Simulation summary

BiTeCl [P63mc] | rev-vdW-DF2 | exfoliation energy: 16.6 meV/Å²